DFT results

Compound, Space group, Case, Functional, Remark, Result
Sr3Au4Al2, C2/m, "Pt substituting for Au (3-fold site), 1 in 12", AM05, doubtful: it includes the strain energy of another functional's geometry, substitutional energy -0.49 eV
TaMo₂C, -, "(112̄0)-cut slab, about 8 Å thick (on the ordered crystal's own axes), with V for the outermost Mo", r²SCAN, doubtful, work function Φ 3.70 eV
(112̄0)-oriented TaSn₂ surface, P6₂22, 6.2 Å film, PBEsol, -, E_surf 1.33 J/m²
La₂Ni₂GeSi, P4mm, "point defect Cu_Si, 1 in 4", optB88-vdW, -, DOS near EF (about ±0.4 eV) 0.778 states/eV per atom
BaSrGe4Sb4, P2/m, -, r²SCAN, -, avg. distance from Sr to its 6 NNs 3.378 Å; avg. distance from Ba to its 6 NNs 3.440 Å
ordered Mg₀.₅Hg₀.₅Se, Pna2₁, "point defect Li_Mg, 1 in 8", r²SCAN, -, a 7.440 Å; b 8.460 Å; lattice parameter c 7.028 Å; average distance from the dopant site to its 4 nearest neighbors 2.527 Å; change in average atomic volume -0.747 %
Ti₂MnFe, Fm3̄m, "point defect Mn_Ti⁰, 32-atom cell, from the pure elements", PBEsol, -, formation energy E_f 0.75 eV
(110)-oriented MgHN surface, Ama2, 8.8 Å film, HSE06, -, E_surf 1.01 J/m²
Ag3Au5Al6, Amm2, -, PBEsol, -, volume 16.2 Å³ per atom
Sc₃Pd₂Ni, P4/mmm, "point defect v_Ni⁰, 24-atom cell", PBEsol, -, DOS near EF (about ±0.4 eV) 0.743 states/eV per atom
SnZnSe2, P63mc, "neutral Se vacancy (next to 3 Sn), 32-atom cell, from the pure elements", OFR2, doubtful: it includes the strain energy of another functional's geometry, formation energy E_f 1.61 eV
Cd₄HgS₄Se, P1, "point defect Sb_S (site 4 of 4), 1 in 16", MACE-MPA-0 (machine-learned potential), -, substitutional energy 1.39 eV
Ag₂HgBr₄, I4̄, -, PBEsol, -, bulk elastic modulus 12 GPa
(101)-oriented Mo₄Rh₅Zn surface, P4/mmm, 10.8 Å film, MACE-MPA-0 (machine-learned potential), -, E_surf 2.46 J/m²
NiAu₂Zn₃, P4/mmm, -, SevenNet-0 (machine-learned potential), doubtful: it relaxed to a cell whose proportions differ from the given one's by over 8%, elastic stiffness c44 4.20 GPa; Voigt-Reuss-Hill Poisson ratio ν_VRH 0.475
V2MoPd, -, "(110) film, about 11 Å thick, with Pt for the outermost Pd", HISS, -, work function Φ 4.47 eV
AgCu₅, Amm2, -, PBEsol, without LO-TO splitting, highest-frequency Γ mode without LO–TO splitting 242 cm⁻¹
LiCuAl₂Se₄, I4̄2m, -, PBEsol, -, shear modulus (VRH average) 23.04 GPa; polycrystalline Young's modulus (Hill) 60.84 GPa; elastic stiffness c11 76.55 GPa; elastic stiffness c12 50.91 GPa; elastic stiffness c13 44.55 GPa; elastic stiffness c33 75.95 GPa
SnBr₂, P3̄m1, -, r²SCAN+rVV10, -, volume 33.8 Å³ per atom
Li₄TeO₅, P1̄, "point defect F_O (site 5 of 5), 1 in 20", HSE06, -, calculated max. energy gap near EF 1.988 eV; calculated HOMO-LUMO energy gap ΔEHL 1.582 eV; total magnetization of the cell 1 μ_B; maximum local spin moment 0.204 μ_B
Ti2NbIn, P4/mmm, -, MACE-MPA-0 (machine-learned potential), -, shear modulus (VRH average) 47.08 GPa; polycrystalline Young's modulus (Hill) 124.6 GPa; elastic stiffness c11 149.2 GPa; elastic stiffness c12 106.6 GPa; elastic stiffness c13 87.08 GPa; elastic stiffness c33 202.7 GPa
(112̄0)-oriented CaSn₂Te₃ surface, P3̄m1, 4.5 Å film, HISS, -, calculated Eg (direct) 2.554 eV
(112̄0)-oriented MgCd₂SSe₂ surface, P3m1, 7.8 Å film, HSE06, -, IP 6.25 eV
Ti₂Br₄ICl, Pm, -, PET-OMat-S (machine-learned potential), doubtful: it includes the strain energy of another functional's geometry, E_f -1.39 eV per atom